Computed values

[PBE] K₂OsCl₄Br₂ [Imm2], external pressure of 1 GPa: average volume per atom = 27.5 Å³/atom
[PBEsol] KPrH₂ [P3̄m1]: density of electronic states g(E) within roughly 0.2 eV on either side of the Fermi level = 1.940 states/eV per atom, mean Fermi velocity ⟨vF⟩ = 0.972 10⁵ m/s, spin polarisation of the electronic states near the Fermi level = 73.74 %, maximum local spin moment = 2.081 Bohr magnetons
[PBEsol] TaNi₃Cu₃Ga [Pmmm], external pressure of 8 GPa (remark: doubtful): unit-cell parameter c = 6.693 Å
[PBEsol] Fe2Pt [P-3m1]: heat of formation = 0.03 eV atom⁻¹
[PBE] ZrW₂Mo [P2/m], [001]–[010] shear strain: +4.5%: nearest-neighbor distance averaged over all atoms = 2.737 Å, d_min(Zr–first shell) = 2.781 Å, longest Zr–neighbour distance in the first coordination sphere = 2.881 Å
[PET-OMat-S (machine-learned potential)] ordered SrMnSi₀.₅Ge₀.₅ [Pmm2] (remark: without LO-TO splitting): highest optical phonon frequency at Γ = 306 cm-1
[PET-OMat-S (machine-learned potential)] Fe₅Co₃PtNi [Amm2]: heat of formation = -0.03 eV atom⁻¹
[r2SCAN] α-cristobalite-like carbon dioxide: heat of formation = -0.91 eV atom⁻¹